First-principles data

Calculations on cesium hexaiodostannate(IV) double perovskite with AFQMC on cohesion (with the RPA's size correction) yield an auxiliary-field QMC cohesive energy E_coh of 2.593 eV atom⁻¹ and a correlation share of E_coh of 45 %.
With DFT-r2SCAN, we obtain for tetragonal Fe₈Co [I4/mmm] a heat of formation of -0.1 eV atom⁻¹.
Calculations on MnSc2Se2S2 [Imma] with DFT-r2SCAN yield a maximum local magnetic moment of 4.22 Bohr magnetons, a saturation magnetic polarisation Js of 0.00 T and a FM stabilisation energy against the most favourable competing order of -7 meV per magnetic atom.
Calculations on the tetragonal LiY₂AlO(001) surface [P4/mmm] with DFT-r2SCAN yield a surface energy of 1.3 J/m².